crystal	space group	case	theory	remark	result
Sc<sub>4</sub>InN<sub>5</sub>	I4/mmm, no. 139	-	DFT-r2SCAN	-	lowest zone-center optical phonon frequency (negative if imaginary) 116.6 1/cm
InSbSeTe<sub>2</sub>	-	sheet, with the lattice vectors of BiSbSeTe<sub>2</sub>	PBE+D3(BJ)	doubtful	ionization potential 5.0 eV
ScAl<sub>2</sub>B<sub>3</sub>N<sub>6</sub>	P-6m2, no. 187	-	r2SCAN+D3(BJ)	-	calculated band gap E<sub>g</sub> 0.0 eV
InB7N8	Cmm2	-	HSE06@PBE	-	calculated band gap E<sub>g</sub> 3.9 eV
MgZnSe2	P63mc	-	PET-OMat-S+D3(BJ) (machine-learned potential)	-	average volume per atom 24 Å³/atom
W<sub>3</sub>MoS<sub>2</sub>Se<sub>6</sub>	Pm, no. 6	-	PBE+D3(BJ)	-	average volume per atom 19 Å³/atom
AlBiO4	I-4	-	HSE06@PBE	-	calculated band gap E<sub>g</sub> 3.2 eV
NbZrMo<sub>2</sub>Si<sub>8</sub>	Amm2, no. 38	-	DFT-r2SCAN	-	D(E) averaged from about 0.4 eV below to about 0.4 eV above E<sub>F</sub> 0.380 states/eV per atom
Ca<sub>5</sub>CdO<sub>6</sub>	Cm, no. 8	+1.5% [100] uniaxial strain, lateral dimensions fixed	DFT-PBE	doubtful	hole effective mass (harmonic mean over directions) 2.008 m_e
Hf<sub>2</sub>ZrSnO<sub>8</sub>	P-42m, no. 111	-	DFT-PBE	doubtful	hole effective mass (harmonic mean over directions) 2.507 m_e
KNa<sub>2</sub>SbI<sub>6</sub>	P4/m, no. 83	-	DFT-PBEsol	-	average volume per atom 44 Å³/atom
PbSb<sub>2</sub>Te<sub>4</sub>	R-3m, no. 166	+4.5% (0001) biaxial strain, out-of-plane dimension fixed	DFT (LDA)	doubtful: the gap is so narrow that the bands may be crossed or inverted	calculated band gap E<sub>g</sub> 0.1 eV
Au7Cu3	C2	+1.5% biaxial strain in the (100) plane	DFT-PBE	doubtful	longest Cu bond length in the first coordination shell 3.004 Å
Co3Ni	P2/m	+1.5% uniaxial strain along [001]	DFT-PBEsol	-	average volume per atom 10 Å³/atom
HfTaCN	Pmn2<sub>1</sub>, no. 31	-	DFT-PBE	-	calculated band gap E<sub>g</sub> 0.0 eV
HfZr2TiO8	I-42m	-	SevenNet-l3i5+D3(BJ) (machine-learned potential)	-	average volume per atom 11 Å³/atom